CuNi2S4 [Fd-3m] by r2SCAN meta-GGA => shear modulus 41.7 GPa, Young's modulus 111 GPa, Poisson ratio 0.33, density 4.72 g/cm³, hydrostatic bulk modulus 110 GPa, universal anisotropy index 0.46; vs experiment: density = 4.76 g/cm³ (fletcherite)
Hf₂NiP [P2₁/m, monoclinic] by r2SCAN meta-GGA => interband ε2 (0.5 eV) 57, interband ε2 (0.75 eV) 50, interband ε2 (1 eV) 34, interband ε2 (1.25 eV) 22, interband ε2 (1.5 eV) 16, interband ε2 (2 eV) 14
CaAl₄S₇ [Pmn2₁, orthorhombic] by r²SCAN with spin–orbit coupling => valence spin splitting 0.00 meV, conduction spin splitting 0.00 meV
Ca₂Cu₂Ag [P4/mbm, tetragonal] by r2SCAN meta-GGA => calculated band gap 0.00 eV
V₂MoAl [Ama2, orthorhombic] by r2SCAN meta-GGA => elastic constant (C11) 326 GPa, elastic constant (C12) 127 GPa, elastic constant (C13) 105 GPa, elastic constant (C22) 280 GPa, elastic constant (C23) 173 GPa, elastic constant (C33) 277 GPa
ordered Na₁.₅Li₀.₅HfSe₃ [C2/m, monoclinic] by r2SCAN meta-GGA => calculated least direct gap with spin-orbit coupling 1.99 eV
MnCo2Zn2 [R-3m] by r2SCAN meta-GGA => nearest neighbours (Co–Co) 2.42 Å, nearest neighbours (Co–Zn) 2.46 Å, nearest neighbours (Mn–Co) 2.53 Å
ZnAlB [P-3m1] by r2SCAN meta-GGA => wavelength (dip in reflectance) 580 nm, reflectance (dip in reflectance) 71 %
VNi6Sn [P4/mmm] by r2SCAN meta-GGA => resistivity times mean free path along worst axis 18.2 ×10⁻¹⁶ Ω m²
SrMnInCl₅ [C2/c, monoclinic] by r²SCAN+U+rVV10 => largest spin moment within a sphere 4.35 μB
V₁₂Pt₃Al [Pmmm, orthorhombic] by r2SCAN meta-GGA => magnetic moment 0.00 μB per atom
RbCaBrCl₂ [P4mm, tetragonal] by r²SCAN+rVV10 => field gradient Vzz (Rb) 0.69 ×10²¹ V/m², field gradient's asymmetry (Rb) 0.00, quadrupole coupling size (Rb) 2.24 MHz, highest NQR line (Rb) 1.12 MHz, field gradient Vzz (Ca) 1.40 ×10²¹ V/m², field gradient's asymmetry (Ca) 0.00
Ca₃InN [Pm3̄m, cubic] by r2SCAN meta-GGA => wavelength (dip in reflectance) 470 nm, reflectance (dip in reflectance) 15 %
Li4CoO4 [P-1] by r²SCAN+U => mean Bader charge (Li) 0.90 e, mean Bader charge (Co) 1.70 e, mean Bader charge (O) -1.32 e
Y2Mg6Zr [P6/mmm] by r2SCAN meta-GGA => interband ε2 (0.5 eV) 52, interband ε2 (0.75 eV) 50, interband ε2 (1 eV) 39, interband ε2 (1.25 eV) 32, interband ε2 (1.5 eV) 21, interband ε2 (2 eV) 15
PrPdPb [P6̄2m, hexagonal] by r2SCAN meta-GGA => plasma frequency 2.49 eV, rms Fermi velocity 3.91 ×10⁵ m/s, resistivity times mean free path 31.9 ×10⁻¹⁶ Ω m², lowest plasma frequency 2.12 eV, highest plasma frequency 3.11 eV, resistivity times mean free path along best axis 20.8 ×10⁻¹⁶ Ω m²
LaCu₅Au₇ [Imm2, orthorhombic] by r2SCAN meta-GGA => mean interband ε2 from 800 to 2500 nm 56
K2CuBr5 [I4mm] by r²SCAN+rVV10 => quadrupole coupling size (Cu) 69.1 MHz, highest NQR line (Cu) 34.6 MHz
SrCuGaF₆ [C2, monoclinic] by r2SCAN meta-GGA => gap slope with pressure 20.9 meV/GPa, calculated gap slope with log volume -1.24 eV, hydrostatic bulk modulus 59.0 GPa
Hf₃Fe₂Ag [P4/mmm, tetragonal] by r2SCAN meta-GGA => states at Fermi level with spin-orbit coupling 0.56 per eV per atom
Zr₆GeTe₂ [P6̄2m, hexagonal] by r2SCAN meta-GGA => log moment slope with log volume 0.84, hydrostatic bulk modulus 121 GPa
BaAg10Ga2 [Fmmm] by r2SCAN meta-GGA => nearest neighbours (Ag–Ag) 2.70 Å, nearest neighbours (Ga–Ga) 2.70 Å, nearest neighbours (Ag–Ga) 2.73 Å, nearest neighbours (Ba–Ag) 3.42 Å
C₂₀H₁₄CdO₁₀ [P1̄, triclinic] by r²SCAN+rVV10 => mean Bader basin volume (Cd) 14.6 Å³, mean Bader basin volume (H) 4.8 Å³, mean Bader basin volume (C) 9.2 Å³, mean Bader basin volume (O) 16.2 Å³
Rb₂Tl₃Br₅ [C2/m, monoclinic] by r²SCAN+rVV10 => electron mass (along b) 0.58 m_e, electron mass (at 2° from c) 1.0 m_e, electron mass (at 2° from the normal to the bc plane) 7.5 m_e
La3Cu2Al7 [R-3m] by r2SCAN meta-GGA => width of hyperbolic range 0.00 eV, mean interband ε2 from 800 to 2500 nm 39
As₂Te₅ [C2/m, monoclinic] by HSE06 hybrid DFT => calculated band gap with spin-orbit coupling 0.00 eV
Mg₃TeO₆ [R3, rhombohedral] by r2SCAN meta-GGA => distance to the next valence band 0.00 eV
AgAs₃S₅ [C2/m, monoclinic] by r2SCAN meta-GGA => distance to the next valence band 0.01 eV
KMn2InCl8 [C2/m] by r²SCAN+U+rVV10 => magnetic moment 0.00 μB per atom
AgCuPdF₆ [P4₂nm, tetragonal] by r²SCAN+U => volume 13.2 Å³ per atom
TiNbPt₂ [P4/mmm, tetragonal] by r2SCAN meta-GGA => formation energy -0.84 eV per atom
TlSmP₂Se₆ [P2₁, monoclinic] by r²SCAN+rVV10 => mean Bader charge (Tl) 0.61 e, mean Bader charge (Sm) 1.88 e, mean Bader charge (P) 0.42 e, mean Bader charge (Se) -0.55 e